* O2 on α-cristobalite SiO2 (101) with 4.9 CH3 groups bonded to Si per square nanometre, coverage 0.61 × 10¹⁴ cm⁻², molecular state: rev-vdW-DF2//r²SCAN+rVV10 (remark: not checked against measurements; at best metastable, as a reacted form is lower in r2SCAN+rVV10) adsorbate binding energy E_b (more negative = stronger binding) -0.08 eV
* atomic Cl(ads) layer on ZrSi2(021) (Si-term., c < a < b), 0.92 nm² of surface per periodic cell: RPBE//rev-vdW-DF2 (remark: not checked against measurements) adlayer formation energy per adsorbate at 1.1/nm², with gas-phase Cl2 as the reference state -2.14 eV, adlayer formation energy per adsorbate at 3.3/nm², with gas-phase Cl2 as the reference state -2.08 eV, adlayer formation energy per adsorbate at 4.4/nm², with gas-phase Cl2 as the reference state -1.98 eV, adlayer formation energy per adsorbate at 5.5/nm², with gas-phase Cl2 as the reference state -1.84 eV, adlayer formation energy per adsorbate at 6.6/nm², with gas-phase Cl2 as the reference state -1.76 eV
* Fe(C2H3N3)2(H2O)4³⁺ (aq), octahedral, sextet, ligand bound by 2 ring N, protonated at ring N ×2; ligand, in any protonation state: 1,2,4-triazole: B3LYP-D4/C-PCM with no outer waters bond distance from Fe to the endocyclic N atom of the ligand 2.090 Å, distance from Fe to the nearest coordinated water oxygen 2.045 Å, maximum Fe–O(water) bond length 2.062 Å
* reduced-density amorphous InGaZnO4 (ρ = 4.75 g cm⁻³), O atom (bonded to 2 In and 1 Ga; 3.18 Å from the defect) at interstitial H (charge +1; as a hydroxyl; nearest metals Ga at 2.4 Å, In at 2.7 Å, Zn at 2.9 Å, In at 2.9 Å and Zn at 3.2 Å): LAK on r²SCAN geometries (remark: such values missed their lab check; a learned potential made the glass) ¹⁷O quadrupole coupling constant (C_Q) 4.82 MHz
* monoclinic HfO2(-111) hydroxylated to 2.3 bridged and 2.3 terminal OH groups/nm², C atom (in C4H11HfN2; bonded to 3 H and N; one of 3 alike) of the adsorbed product of the step O-Hf(NMe2)3* → O-Hf(NMe2)(NMeCH2)* + HNMe2 (earlier: Hf(NMe2)4 binds at O-H and loses NMe2 as HNMe2), θ = 0.76 nm⁻²: r²SCAN ΔSCF on r²SCAN+rVV10 geometries (remark: not checked against measurements; the product may have lower forms) C 1s binding energy shift relative to C bonded to 3 H and one N in gas-phase TDMAH -0.42 eV, initial-state C 1s binding energy shift (vs. C bound to 3 H and N in gaseous TDMAH) 0.68 eV, C 1s binding-energy shift due to final-state effects, relative to carbon bonded to 3 H and N in gaseous tetrakis(dimethylamido)hafnium -1.10 eV
* the gas-phase dissociative ionization e⁻ + NbCl4(NCO) → NbCl4 + NCO⁺ + 2 e⁻: B2GP-PLYP-D3(BJ)//ωB97X-D3(BJ) (remark: not checked against measurements) minimum energy thermochemically required for the reaction at 0 K 15.15 eV
* gas-phase protolysis Co(tmeda)Cl2 + HI → Co(tmeda)ClI + HCl, tmeda: tetramethylethylenediamine: ωB97M-V//ωB97X-D3(BJ) (remark: this method missed its lab check on transition metals' reaction enthalpies) ΔH of reaction at 298 K -14.5 kJ mol⁻¹, ΔG_r at 1 bar and 100 °C -14.1 kJ mol⁻¹, ΔG_r at 1 bar and 200 °C -13.7 kJ mol⁻¹, ΔG_r at 1 bar and 300 °C -13.4 kJ mol⁻¹, ΔG_r at 1 bar and 400 °C -12.9 kJ mol⁻¹
* c-Si, Mg_Si, charge -1, spin 1/2, about C3v symmetry, nucleus: Si with 4 Si at 2.35 to 2.36 Å, 5.77 Å from the atom with the most spin, mean of 3 alike: PBEsol on HSE06 geometries (remark: the isotropic part lacks core polarization) isotropic part of the ²⁹Si hyperfine tensor -9.32 MHz, silicon-29 dipolar hyperfine coupling constant (A∥ − A_iso)/2 -1.97 MHz
* the reaction SiI(CH3)3* → SiI(CH3)2* + CH3* on Cu(111): r²SCAN+rVV10//rev-vdW-DF2 (remark: the same calculation in rev-vdW-DF2 missed its lab check; only an estimate, as no saddle converged) E_a from the adsorbed reactant 0.93 eV, E_a,app (from the gas-phase reactant) 0.08 eV
* Mo_6 cluster supported on a MoTe2 monolayer, unreacted on the surface: r²SCAN+rVV10 (remark: this method missed its lab check; rests on an intact structure that is metastable against reacting with the surface; the program warned about an electronic state) energy of the heaped or upright form less the flat-lying form -2.02 eV
* gaseous Ir(CO)(NO)⁺, cation of: carbonyl(nitrosyl)iridium: ωB97M-V//ωB97X-D3(BJ) ground-state spin multiplicity (2S + 1) 2
* the gas-phase reaction GaF3 + H2O → GaF2(OH) + HF: ωB97M(2)//PBE0-D3(BJ) (remark: not checked against measurements) enthalpy change of the reaction at 298 K 13.6 kJ mol⁻¹